First-principles data

1. Sr$_{2}$Cs$_{2}$PAs (P4mm, #99): PET-OMAD-S (machine-learned potential) Hill shear modulus 8.32 GPa, modulus of elasticity (Hill average) 21.82 GPa, C$_{11}$ 36.77 GPa, C$_{12}$ 6.41 GPa, C$_{13}$ 13.24 GPa, C$_{33}$ 33.99 GPa
2. BiInKH (P3m1, #156): HSE06 calculated direct band gap 0.492 eV
3. Ga$_{2}$InSb$_{3}$ (Imm2, #44): PET-OMat-S (machine-learned potential) Hill shear modulus 23.40 GPa, modulus of elasticity (Hill average) 59.06 GPa, Poisson's ratio from the Hill-averaged bulk and shear moduli 0.262, Vickers hardness predicted by an empirical model 3.533 GPa, longitudinal wave speed c$_{L}$ in a polycrystal 3.683 km/s, transverse elastic wave velocity in the polycrystal 2.092 km/s
4. Co5NiGe4 (Pm): PBEsol average volume per atom 12.5 Å3/atom